Task: estimate the r2SCAN meta-GGA result for Ta$_{3}$Cr$_{3}$N (Fd$\bar{3}$m).
Answer: magnetisation 0.094 T and spin polarisation at Fermi level 54 %

Q: What does r2SCAN meta-GGA give for LaRh$_{6}$As$_{4}$ (P$\bar{6}$m2) (remark: metallic, and in good metals electrons carry most of the heat)?
A: The bulk over shear modulus is 3.22, the longitudinal sound speed is 5.14 km/s, the transverse sound speed is 2.41 km/s, the mean sound speed is 2.71 km/s, the Debye temperature is 321 K and the minimum lattice thermal conductivity is 0.87 W/(m K).

Task: estimate the r2SCAN meta-GGA result for Hf3Zr3IrSb2 (P-62m).
Answer: mean Bader basin volume (Hf) 17.1 Å³, mean Bader basin volume (Zr) 17.6 Å³, mean Bader basin volume (Ir) 28.4 Å³ and mean Bader basin volume (Sb) 30.5 Å³

Q: What does r2SCAN meta-GGA give for Y2Ir4CuP3 (P-4m2)?
A: The interband ε2 (0.5 eV) is 14, the interband ε2 (0.75 eV) is 21, the interband ε2 (1 eV) is 23, the interband ε2 (1.25 eV) is 27, the interband ε2 (1.5 eV) is 23 and the interband ε2 (2 eV) is 19.